Relaxed structures from a DFT study of the gas-phase insertion AlCl3 + GeH2 → Al(GeH2Cl)Cl2

They can include metastable forms and fragments. Learned potentials proposed many of the starting structures.

A free molecule (1 Al, 3 Cl, 1 Ge and 2 H atoms, singlet), relaxed in ωB97X-D3(BJ):
7
pbc="F F F"
Al -0.978 -0.869 0.336
Cl -1.973 -0.673 2.151
Cl -1.734 -2.183 -1.087
Cl 0.005 2.232 -1.057
Ge 0.974 0.501 -0.161
H 1.766 1.032 1.041
H 1.941 -0.039 -1.223

An intermediate (1 Al, 3 Cl, 1 Ge and 2 H atoms, singlet), relaxed in ωB97X-D3(BJ):
7
pbc="F F F"
Al 0.093 1.023 -0.602
Cl 1.36 -0.888 -0.672
Cl -0.986 1.285 -2.367
Cl 1.163 2.611 0.225
Ge -0.509 -0.813 0.838
H 0.173 -1.156 2.174
H -1.294 -2.062 0.403
